formula  space group  case  theory  remark  formation enthalpy [eV]
MgRuAs  P4/nmm, tetragonal  neutral ruthenium vacancy (V_Ru), 24-atom cell, from the pure elements  DFT (r2SCAN)  -  0.36
TaNb5AsP5  P1, triclinic  neutral arsenic on the tantalum site (As_Ta), 48-atom cell, from the pure elements  r2SCAN+D3(BJ)-ATM  -  4.76
Ru3IrCu2Al6  P4mm  neutral Cu-on-Ir antisite, 48-atom cell, from the pure elements  DFT-PBEsol  -  1.43
YGa2Sb  P4/mmm, tetragonal  neutral yttrium on the antimony site (Y_Sb), 32-atom cell, from the pure elements  hybrid DFT (HSE06)  doubtful: it includes the strain energy of another functional's geometry  0.63
Y3Sc2In2N7  R3m, rhombohedral  neutral hydrogen interstitial (H_i), 42-atom cell, from the pure elements  PET-OMat-S (machine-learned potential)  -  0.68
ordered AgBr0.75I0.25  I-42m, tetragonal  neutral iodine vacancy (V_I), 32-atom cell, from the pure elements  DFT (r2SCAN)  doubtful: the cell, or its vacuum, may be too small for this result  2.55
La7In  Fm-3m, cubic  neutral indium vacancy (V_In), 32-atom cell, La-rich  hybrid DFT (HSE06)  doubtful: it includes the strain energy of another functional's geometry  0.99
Ba2SiSe5  Cm, monoclinic  neutral silicon vacancy (V_Si), 32-atom cell, from the pure elements  rev-vdW-DF2  doubtful: it includes the strain energy of another functional's geometry  2.99
TiNb2WAl12  Cmm2, orthorhombic  neutral carbon interstitial (C_i), 48-atom cell, from the pure elements  DFT-PBEsol  -  1.34
Li2CrCl4  C2/c, monoclinic  neutral chromium self-interstitial (Cr_i), 28-atom cell, from the pure elements  DFT-PBEsol  not the ground state  2.92
K3TaSeTe3  R3m, rhombohedral  neutral tantalum on the tellurium site (Ta_Te), 32-atom cell, from the pure elements  DFT-PBEsol  -  7.19
Ta13Mo3  Amm2  neutral Mo vacancy (next to 1 Mo and 7 Ta), 32-atom cell, Ta-rich  DFT (r2SCAN)  -  3.09
Ba7Sb4O  C2/m, monoclinic  neutral barium vacancy (V_Ba) (site 4 of 4), 36-atom cell, from the pure elements  DFT (LDA)  doubtful: it includes the strain energy of another functional's geometry  3.48
CuAsO4  C2/c, monoclinic  neutral oxygen vacancy (V_O) (site 1 of 2), 36-atom cell, from the pure elements  hybrid DFT (HSE06)  -  2.02
Hf2TaNbC4  R-3m, rhombohedral  neutral tantalum vacancy (V_Ta), 32-atom cell, from the pure elements  r2SCAN+D3(BJ)-ATM+SOC  doubtful: it includes the strain energy of another functional's geometry  6.95
Mn2CuGe  P4/mmm, tetragonal  neutral hydrogen interstitial (H_i), 32-atom cell, from the pure elements  DFT (r2SCAN)  -  -0.09
Ga3AlAs2Sb2  C2, monoclinic  neutral gallium vacancy (V_Ga) (site 2 of 2), 32-atom cell, from the pure elements  DFT-PBEsol  -  2.42
ordered NbW0.5Mo0.5  F-43m, cubic  neutral niobium on the molybdenum site (Nb_Mo), 32-atom cell, from the pure elements  PET-OMAD-S (machine-learned potential)  -  0.19
NbVC  P3m1, trigonal  neutral niobium vacancy (Vac_Nb) (site 1 of 3), 36-atom cell, from the pure elements  SevenNet-l3i5 (machine-learned potential)  -  3.53
Mg3VO4  P2/c, monoclinic  neutral lithium interstitial (Li_i), 32-atom cell, from the pure elements  rSCAN  doubtful: it includes the strain energy of another functional's geometry  5.72
Sr4SbP2  I-42d, tetragonal  neutral xenon interstitial (Xe_i), 28-atom cell, from the pure elements  DFT-PBEsol  doubtful: a reported test of magnetic order or of stability may not show what is said of it  0.84
Sr4Zr4O11  P1, triclinic  neutral strontium vacancy (V_Sr) (site 1 of 4), 38-atom cell, from the pure elements  DFT-PBEsol  -  2.28
B2 CoFe  Pm-3m  neutral Fe-on-Co antisite, 32-atom cell, Fe-rich  DFT (LDA)  doubtful: it includes the strain energy of another functional's geometry  -0.02
AgCuHgGeSe4  I-4, tetragonal  neutral copper vacancy (V_Cu), 32-atom cell, from the pure elements  DFT-PBEsol  -  0.48
Zr2RuGe2  P4/mbm  neutral H interstitial, 30-atom cell, from the pure elements  hybrid DFT (HSE06)  doubtful: it includes the strain energy of another functional's geometry  -0.84
NbRu4CuAl4  Amm2, orthorhombic  neutral ruthenium on the aluminum site (Ru_Al) (next to 6 Al, 2 Cu and 6 Ru), 40-atom cell, from the pure elements  SevenNet-0 (machine-learned potential)  -  2.02
B2PSb  R3m  neutral Sb vacancy (site 1 of 2), 32-atom cell, from the pure elements  SevenNet-l3i5 (machine-learned potential)  -  3.06
HfAuAl  F-43m, cubic  neutral hafnium on the aluminum site (Hf_Al), 48-atom cell, from the pure elements  hybrid DFT (HSE06)  doubtful: it includes the strain energy of another functional's geometry  3.15
Sr6Sn2O  P21/c, monoclinic  neutral strontium vacancy (V_Sr) (site 3 of 3), 36-atom cell, from the pure elements  DFT-PBEsol  -  0.91
Nb3WSe8  -  neutral selenium vacancy (V_Se) (site 3 of 4) in a sheet, 36-atom cell, from the pure elements  PET-OMat-S (machine-learned potential)  -  2.50
Sc3PTe  P-1, triclinic  neutral scandium vacancy (V_Sc) (site 1 of 3), 30-atom cell, from the pure elements  DFT (r2SCAN)  -  1.44
TiMo3S6Te2  P1, triclinic  neutral tellurium self-interstitial (Te_i), 24-atom cell, from the pure elements  MS1  doubtful: it includes the strain energy of another functional's geometry  3.24